## a-InGaZnO4 at a low density of 5.53 g/cm³, O atom (bonded to 1 In, 1 Ga and 1 Zn; 3.44 Å from the defect) at an O vacancy holding one H (charge +1; as H on metal; the missing O was bonded to 1 Ga and 2 Zn; nearest metals Ga at 1.7 Å, Zn at 1.8 Å, Zn at 2.4 Å, Zn at 3.3 Å and Zn at 3.4 Å)
HSE06 on r2SCAN geometries results
remark: such values missed their lab check; a learned potential made the glass
C_Q (e²qQ/h) of ¹⁷O: 5.87 MHz